Computed values

When Mg6Tl3InGa6 (C2) is calculated with DFT-r2SCAN (remark: doubtful: it includes the strain energy of another functional's geometry), the energy of mixing from Mg3In2Ga3 and Mg3Tl2Ga3 in the Immm structure is 3.217 meV/atom. When Mg3TlInGa3 (C2) is calculated with WC (remark: doubtful: it includes the strain energy of another functional's geometry), the energy of mixing from Mg3In2Ga3 and Mg3Tl2Ga3 in the Immm structure is 3.692 meV/atom.